Simulation summary

Within HSE06, Cu2ZnGeTe4 in Aem2, no. 39 (remark: doubtful: it includes the strain energy of another functional's geometry) is found to have a formation energy from the elements of -0.24 eV/atom.
MgCd5SeTe5 in P3m1, no. 156 was studied in r²SCAN, where its formation energy from the elements equals -0.68 eV/atom.
Within rSCAN, LiAgIn2Sn2Se8 in Imm2 (remark: doubtful: it includes the strain energy of another functional's geometry) is found to have a formation energy from the elements of -0.62 eV/atom.
Ga2AlP3 in Cm, no. 8 was studied in r²SCAN, where its formation energy from the elements equals -0.59 eV/atom.
ordered ZnSe0.125Te0.875 in Pmm2, no. 25 was studied in LAK (remark: doubtful: it includes the strain energy of another functional's geometry), where its formation energy from the elements equals -0.62 eV/atom.
Within PBEsol, CuAsSe in Pbcn, no. 60 is found to have a formation energy from the elements of -0.10 eV/atom.
Within MACE-MPA-0 (machine-learned potential), Ni7Sn3 in C2/m, no. 12 is found to have a formation energy from the elements of -0.15 eV/atom.
C12H24N2Se2 in P-1, no. 2 was studied in r²SCAN+D3(BJ)-ATM+SOC, where its formation energy from the elements equals -0.16 eV/atom.
Within N12, C12H8Br2AgN4 in P-1 (remark: doubtful: it includes the strain energy of another functional's geometry) is found to have a formation energy from the elements of 0.03 eV/atom.
ordered GeS0.8Se1.2 in P3m1, no. 156 was studied in MS0 (remark: doubtful: it includes the strain energy of another functional's geometry), where its formation energy from the elements equals -0.12 eV/atom.
Al5N2PAs2 in Imm2 was studied in HSE06 (remark: doubtful: it includes the strain energy of another functional's geometry), where its formation energy from the elements equals -0.73 eV/atom.
Ti2CrSi6 in C222, no. 21 was studied in PBEsol, where its formation energy from the elements equals -0.57 eV/atom.